Calculated properties

formula	symmetry	system	theory	remark	result
Y6In5Ga	C2/m, #12	neutral Y-on-In antisite defect (site 2 of 3), 36-atom host supercell, chemical potentials taken from the elemental phases	r²SCAN+SOC	doubtful: it includes the strain energy of another functional's geometry	formation energy 0.97 eV
MgTiCu4In2	P4/mmm, #123	Pt substitutional on Cu, on 1 of 16 sublattice sites	GAM	doubtful: it includes the strain energy of another functional's geometry	ΔE_sub -1.17 eV